| Crystal | System | Theory | Remark | Mean bond distance of the stretching bonds [angstrom] |
|---|---|---|---|---|
| bare α-quartz SiO2(0001), closed by siloxane bridges | band of the antisymmetric Si-O stretch of O bonded to Hf and two Si (the higher in wavenumber of 2 such; one mode per cell) at the reacting site after the step HfCl4 → HfCl3* + Cl*, 1.4 nm² cell | PBEsol | the product may have lower forms | 1.640 |